Computed values

SrCu4Sn in F-43m, cubic by r2SCAN → lattice parameter a 7.364 Å
MnCo2Ge in Fm-3m, As substituting for Mn, 1 in 8 by PBEsol → lattice parameter a 5.674 Å, avg. dopant–NN distance (8 neighbors) 2.400 Å, relative variation of the volume per atom 1.132 %